When a (001)-oriented CoFe surface (Imma, no. 74) (slab thickness = 4.0 Å) is calculated with DFT (PBE), the workfunction is 4.58 eV.
We ran DFT (PBEsol) on a (110)-oriented Au surface (Im-3m, no. 229) (slab thickness = 4.6 Å) and found that its workfunction is 5.47 eV. Experimentally, Au (fcc, Fm-3m) has a work function of 5.2 eV (single crystal, (110) face).
When the (11-20) surface of WC-type MoN (P-6m2) (7.2 Å film) is calculated with DFT (PBEsol), the workfunction is 4.46 eV. Measurements on MoN (phase not stated) find a work function of 5.33 eV (capacitor top electrode material).
When a (100)-oriented B-phase O2V surface (slab thickness = 11.5 Å) is calculated with DFT (PBEsol), the workfunction is 4.60 eV. In the lab, O2V (P21/c) shows a work function of 4.81 eV.